NaRhF₆ (001) surface (Fm3̄m), 12.5 Å thick film by HSE06 hybrid DFT (remark: doubtful) => calculated band gap 1.37 eV
ThAu₂Si₂ (I4/mmm) by r2SCAN+SOC (remark: doubtful: it includes the strain energy of another functional's geometry) => ΔEf -0.60 eV atom⁻¹
ScIrBi (F-43m), (110) surface, 6.8 Å film by DFT (PBEsol) => specific surface energy 1.23 J m⁻²
CdZn₄S₂Se₃ (R3m) by HISS => calculated band gap 2.75 eV
face-centered cubic elemental ruthenium (110) surface, 16.0 Å thick film by DFT-LDA => calculated band gap 0.00 eV [measured: bulk Ru (phase not stated): band gap 0 eV (a metal, no gap)]
Ta₂W₂Mo (R3̄m) by MACE-MPA-0 (machine-learned potential) => bulk modulus 300 GPa
Ti₂Pt₃Ni₃ (Pmmm) by r2SCAN meta-GGA => V/N 13.3 Å^3/atom
NaGdSe2 (R-3m), (11-20) surface, 8.3 Å film by r2SCAN meta-GGA => calculated band gap 2.21 eV
FrGaS₂ (C2/c) by r2SCAN meta-GGA => hole effective mass (harmonic mean over directions) 2.411 m0
Ti₅Sn₄ (P6₃/mcm), point defect V_Sn× (9-fold site), supercell of 36 atoms by optPBE-vdW => density of states N(E) averaged over approximately EF ± 0.4 eV 0.963 states/eV per atom
RuNi₂Cu₂Al₅ (110) surface (P4/mmm), 4.2 Å thick film by r2SCAN meta-GGA => WF 4.72 eV
Ta₇NbC₈ (P2/m), point defect V_C× (site 3 of 4), 32-atom host supercell, chemical potentials taken from the elemental phases by r2SCAN+SOC => formation energy 0.70 eV
In₃Al₂As₃Sb₂ (Imm2) by r2SCAN meta-GGA => ΔEf -0.35 eV atom⁻¹
CaZnPb (P63mc), (11-20) surface, 11.8 Å film by r2SCAN-L (remark: doubtful: it includes the strain energy of another functional's geometry) => specific surface energy 0.73 J m⁻²
LaAuS₂ (Pnnm) by rev-vdW-DF2 => calculated largest gap near EF 1.623 eV, calculated ε(lowest unoccupied) − ε(highest occupied) 1.623 eV
SnPbHgO₂Cl₂ (Cm) by DFT (PBEsol) => static εr 26.9
SrSn2Te3 (Immm), (010) surface, 9.6 Å film by BLYP => VBM depth below vacuum 3.96 eV
MgLaSn (100) surface (P4/nmm), 18.4 Å thick film by optB88-vdW => calculated band gap 0.00 eV
TiN₃Cl₃ (P1̄), point defect Te_Cl (site 2 of 3), 1 in every 12 substituted by r2SCAN+rVV10 => total spin moment ms of the cell 1 μB, maximum spin magnetic moment on a single atom 0.558 μB
Sn₂GeSi₃N₈ (Cm), point defect S_N (site 1 of 6), 1 in every 16 substituted by DFT (PBEsol) (remark: doubtful: this method may have relaxed the cell to another structure than the given one) => calculated largest gap near EF 0.646 eV
SrCu2O2 (I41/amd), B substituting for Cu, 5% B by r2SCAN meta-GGA => mean distance between the dopant and its 2 nearest neighbours 1.391 Å, per-atom volume change ΔV/V0 -0.633 %
Cs₄Cl₃Br (I4/mmm), point defect Cl_Br×, 32-atom host supercell, chemical potentials taken from the elemental phases by r2SCAN meta-GGA => formation energy -0.28 eV
Ba₂Au₂Sn (Immm) by r2SCAN+SOC (remark: doubtful: it includes the strain energy of another functional's geometry) => ΔEf -0.79 eV atom⁻¹
SrAg₃Se₃ (R3̄), point defect Au_Ag, 1 in every 12 substituted by rev-vdW-DF2 => density of states N(E) averaged over approximately EF ± 0.4 eV 0.642 states/eV per atom
LaAu₂ZnAl₂ (P3̄m1) by DFT-LDA => density of states N(E) averaged over approximately EF ± 0.2 eV 0.525 states/eV per atom
CaPb₂SnTe₄ (P2/m), point defect Sn_Te× (next to 1 Ca, 3 Pb and 2 Sn), supercell of 32 atoms by r2SCAN meta-GGA (remark: doubtful: the moment doesn't fit the electron count, so bands are partly filled on this k-mesh) => calculated largest gap near EF 0.555 eV, calculated ε(lowest unoccupied) − ε(highest occupied) 0.000 eV
Zr₃Ti₂N₅ (Immm) by r2SCAN meta-GGA => V/N 11.1 Å^3/atom
Mg₂HfGa₅ (100) surface (I4/mmm), 6.0 Å thick film by r2SCAN meta-GGA => WF 4.05 eV
InGa₅Al₂P₈ (Pm), point defect Al_Ga× (site 1 of 5), 32-atom host supercell, chemical potentials taken from the elemental phases by DFT (PBEsol) => formation energy -0.35 eV
L10 PdCd by TPSS => density of states N(E) averaged over approximately EF ± 0.4 eV 0.290 states/eV per atom
MgHfPtZn (110) surface (F4̄3m), 9.1 Å thick film by r2SCAN+D3(BJ)+SOC (remark: doubtful: it includes the strain energy of another functional's geometry) => specific surface energy 1.88 J m⁻²
chalcopyrite zinc silicon diarsenide, point defect Fe_Si, 1 in every 8 substituted by optPBE-vdW => total spin moment ms of the cell 3.999 μB, maximum spin magnetic moment on a single atom 3.012 μB